ScHfAu$_{4}$ (C2/m), +4.5% [001]/[010] shear strain | AM05 | density of states within about 0.2 eV of the Fermi level 0.228 states/eV per atom